Computed values

DFT-PBE run on Nb₄CN₃ in No. 25 finished: near-Fermi-level density of states (DOS, window half-width ≈ 0.4 eV) = 0.351 states/eV per atom
DFT (LDA) run on HfZrC2 in P4/mmm, -3% uniaxial strain along [100] finished: near-Fermi-level density of states (DOS, window half-width ≈ 0.2 eV) = 0.141 states/eV per atom, strain-induced change in total energy = 15.96 meV per atom, longitudinal stress in uniaxial tension (+) or compression (−) = -13.90 GPa
DFT-r2SCAN run on AlGaIn₂O₆ in No. 187 finished: lowest optical phonon frequency at Γ (imaginary shown as negative) = 91.78 cm^-1
SevenNet-0 (machine-learned potential) run on CrV₂WN₄ in No. 164 finished: elastic stiffness constant C44 = 37.83 GPa, Poisson's ratio from the Hill-averaged bulk and shear moduli = 0.381, vL (polycrystal) = 6.509 km s⁻¹, aggregate shear-wave velocity VS = 2.856 km s⁻¹, elastic Debye temperature θD = 459.0 K
PET-OMat-S (machine-learned potential) run on SnSiGe₂ in No. 115 finished: formation energy = 0.08 eV atom⁻¹
DFT-PBE run on Al₂NiRu in No. 123, ε_[001] = +1.2%, uniaxial (remark: doubtful: it includes the strain energy of another functional's geometry) finished: strain-induced change in total energy = -2.676 meV per atom
DFT-PBE run on AlGaBN₃ in No. 156, under an applied pressure of 12 GPa finished: calculated energy gap = 2.91 eV
HSE06@PBE run on GeSi₁₁ in No. 8, ε_biax = +3.6% in the (001) plane, all other strains zero finished: calculated energy gap = 0.94 eV
GLLB-SC run on CuLi₂TeS₃I in No. 8, +1% biaxial strain parallel to (010) finished: calculated minimum vertical band gap = 2.329 eV
PET-MAD-S 1.6 (machine-learned potential) run on tungsten carbide in No. 186 finished: formation energy = 0.42 eV atom⁻¹ [experimental value: WC (P-6m2): formation enthalpy = -40.54 kJ/mol, or -0.2101 eV/atom (298 K)]
GFN1-xTB (tight binding) run on W₃MoS₈ in No. 44 finished: directionally averaged hole effective mass (harmonic mean) = 0.753 m_e
PET-OMAD-S+D3(BJ) (machine-learned potential) run on Bi₂Mg₂Sr in No. 164, ε_[112̄0] = +1.2%, uniaxial finished: mean atomic volume = 29.8 Å³/atom